Computed values

Formula, Symmetry, Case, experiment, Theory, Remark, WF [eV]
SiC, Pmma, "(100) surface, 4.5 Å film", SiC (phase not stated): work function 4.4 eV, PBEsol, -, 5.0
AuSe, C2/m, "(010) surface, 3.7 Å film", -, PBEsol, -, 4.4
MgCd3, -, "(111) film, about 10 Å thick, with In for the outermost Cd", -, PBE, doubtful, 3.8
Ti4Al2CN, P-3m1, "(11-20) surface, 7.6 Å film", -, r2SCAN, -, 3.2